DFT results

| Crystal | Case | Theory | Remark | Result |
|---|---|---|---|---|
| the gas-phase reaction Be(NEt2)2 → Be(NEt2) + NEt2 | - | CCSD(T)//PBE0-D3(BJ) | not checked against measurements | bond dissociation enthalpy at 298 K 435.0 kJ/mol |
| the gas-phase dissociative electron attachment e⁻ + C2H5I → CH2ICH2 + H⁻ | parent molecule: iodoethane | CCSD(T)//ωB97X-D3(BJ) | not checked against measurements | 0 K thermochemical threshold energy 3.36 eV |
| amorphous In-Ga-Zn oxide (In:Ga:Zn = 1:1:2) | O atom (bonded to 2 In and 2 Zn at 2.03 to 2.21 Å), defect-free, quenched sample 1 | r2SCAN meta-GGA | such values missed their lab check; a learned potential made the glass | ¹⁷O quadrupole coupling C_Q (eQV_zz/h) 4.49 MHz; η$_{Q}$ 0.78 |
| amorphous InGaO_x (In/Ga = 2/1) | O atom (bonded to 1 In and 3 Ga; 3.50 Å from the defect) at interstitial H (charge -1; as a hydroxyl; nearest metals Ga at 2.4 Å, In at 2.6 Å, In at 2.6 Å, Ga at 2.8 Å and In at 2.9 Å) | LAK on r2SCAN geometries | such values missed their lab check; a learned potential made the glass; metals trap two of the electrons, and in HSE06 such forms are almost never as stable as charge +1; the sign means little, as η is near 1 | ¹⁷O quadrupole coupling C_Q (eQV_zz/h) -1.84 MHz |
| V_O with added N near the a-HfO$_{2}$/a-InGa$_{3}$Zn$_{2}$O$_{8}$ interface | d$_{int}$ = 0.2 Å (in a-HfO$_{2}$, from interface #1) | r2SCAN meta-GGA | one site in one model; includes a wider rearrangement of the stack; a lower structure may be missing; the passivant doesn't stay bonded at the defect; not checked against measurements | E$_{bind}$ of N (isolated-atom reference, positive = stable against loss of the atom), E$_{F}$ at the amorphous InGa$_{3}$Zn$_{2}$O$_{8}$ VBM 6.05 eV; E$_{b}$(N) at E$_{F}$ = midgap of a-InGa$_{3}$Zn$_{2}$O$_{8}$ (vs. free N atom, E$_{b}$ > 0 means bound) 4.35 eV |
| F-43m GaAs host with tin incorporated at 1.56% of the gallium lattice positions (3.4×10²⁰ cm⁻³) | periodic neutral impurities, r2SCAN lattice of the undoped host, spin-orbit coupling neglected | LAK on r2SCAN geometries | the same calculation in HSE06 missed its lab check; the sampled k-points may miss some valleys | optical gap widening in a charged cell of the undoped host with as many extra electrons and a uniform positive background 0.520 eV; electron optical effective mass (undoped host, same electron concentration, jellium background) 0.190 m_e; unscreened ħω_p (undoped host, same electron count, jellium background) 1.58 eV |
| one B dopant at a first-layer Rh lattice site of the Rh(110) slab | B moves off-site on relaxation | RPBE on rescaled rev-vdW-DF2 geometries | the same calculation in rev-vdW-DF2 missed its lab check on pure metals | formation energy of substitutional B at the Rh site relative to BH$_{3}$(g) − 3/2 H$_{2}$(g) and Rh(s) -1.20 eV; E$_{seg}$ (vs. equivalent site 5.2 Å deep, negative when this site is preferred) -1.22 eV |
| gaseous PtMe2 | name: dimethylplatinum | r2SCAN-D4//ωB97X-D3(BJ) | not checked against measurements | IP_vert 8.38 eV; AIE 8.35 eV; electron affinity E(optimized neutral) − E(optimized anion) 0.86 eV; negative-ion vertical detachment energy 1.83 eV |
| clean Mo(110) surface | reaction MoOF4 → MoOF3* + F* at a full inhibitor layer of aniline (bound by aniline → C6H6N* + ½ H2; 2.6 per nm²), simulation cell cross-section 1.54 nm² | optB88-vdW//r2SCAN+rVV10 | not checked against measurements; the inhibitors move aside, over an unknown barrier | energy change of reaction from isolated reactants to adsorbed products -1.51 eV |
| decomposition of surface-bound BH$_{3}$ to surface-bound BH$_{2}$ and hydrogen adatom on Ru(10-11) | - | r2SCAN+rVV10//rev-vdW-DF2 | the same calculation in rev-vdW-DF2 missed its lab check | barrier height from the adsorbed reactant to the transition state 0.12 eV; E$_{TS}$ relative to the gas-phase reactant -3.18 eV |
| gas-phase DEA reaction C$_{2}$F$_{3}$I + e⁻ → CF$_{2}$CI + F⁻ | parent molecule: trifluoroiodoethylene | PBE0-D3(BJ)//ωB97X-D3(BJ) | not checked against measurements | 0 K thermochemical threshold energy 1.59 eV |
| amorphous InGaZnO$_{4}$ quenched at 270 K/ps | O atom (bonded to 1 In, 1 Ga and 1 Zn at 1.92 to 2.08 Å), pristine, quenched model 2 | LAK on r2SCAN geometries | such values missed their lab check; a learned potential made the glass | ¹⁷O quadrupole coupling C_Q (eQV_zz/h) -4.29 MHz |